Calculations on CaAu2Sn2 intermetallic [I4/mmm] with OFR2 yield a density of states within about 0.2 eV of the Fermi level of 0.331 states/eV per atom. Calculations on Ca2CdNSb [P4/mmm] with SCAN yield a density of states within about 0.2 eV of the Fermi level of 0.101 states/eV per atom.